First-principles data

formula & symmetry & system & theory & result & experiment \\
\hline
Pt$_7$Ga & No. 225 & - & linear response in r²SCAN & electron-phonon coupling constant 0.61 & - \\
Fe$_2$Ga$_5$Al & No. 4 & - & DFT-r2SCAN & ΔH$_f$ -0.13 eV per atom & - \\
AlSiS$_3$ & No. 12 & temperature: 300 & r²SCAN+rVV10 & phonon thermal conductivity κ$_{ph}$ in the direction where it is highest, from the Boltzmann equation with r2SCAN at 300 K 19.89 W m⁻¹ K⁻¹; isotopically pure average lattice thermal conductivity at 300 K (r2SCAN, BTE) 13.30 W m⁻¹ K⁻¹; four-phonon scattering fraction for heat-carrying modes at 300 K from the Boltzmann transport equation with r2SCAN 4.1 %; κ-weighted median phonon MFP (r2SCAN, BTE, 300 K) 57.9 nm; r2SCAN-BTE κ$_l$ ∥ a at 300 K 19.89 W m⁻¹ K⁻¹; phonon thermal conductivity along b at 300 K from r²SCAN Boltzmann transport calculations 16.82 W m⁻¹ K⁻¹ & - \\
Ti$_3$Ru$_2$O$_{11}$ & No. 15 & - & HSE06, on the structure from r²SCAN, of the electrons alone, at long wavelengths & refractive index 3.161; n$_{max}$ − n$_{min}$ 0.786 & - \\
MgGa$_2$O$_4$ & No. 62 & (100) surface plane & DFT-r2SCAN & γ$_{surf}$ 1.25 J m-2 & - \\
Cs$_2$LiBiO$_3$ & No. 11 & - & DFT-HSE06 & calculated minimum direct band gap 3.87 eV; bandgap calculated with spin–orbit coupling (SOC) 3.85 eV; D$_{calc}$ 4.93 g/cc; energy relative to the most stable decomposition products 16 meV per atom & - \\
ZnGaGeN$_3$ & No. 4 & temperature: 300, grain: 1000 & Boltzmann equation in r²SCAN & isotropic average of the lattice thermal conductivity tensor at 300 K (Boltzmann transport, r2SCAN meta-GGA) 75.34 W m⁻¹ K⁻¹; lowest directional κ$_L$ at 300 K (r2SCAN, phonon BTE) 71.85 W m⁻¹ K⁻¹; κ$_{ph}$ anisotropy ratio (max/min, 300 K, r2SCAN-BTE) 1.10; mean fractional phonon linewidth at T = 300 K from r²SCAN Boltzmann transport calculations 0.52 %; fractional contribution of intermode tunnelling to κ$_{ph}$ at T = 300 K from the phonon Boltzmann equation in r2SCAN 0.46 %; average lattice thermal conductivity at 300 K for a grain size of 1000 nm (BTE, r2SCAN) 46.15 W m⁻¹ K⁻¹ & - \\
alpha-Zr & No. 194 & (11$\bar{2}$2) surface plane & r²SCAN+D4 & E$_{vac}$ − E$_F$ 3.54 eV & Zr (P63/mmc): work function = 4.09 eV \\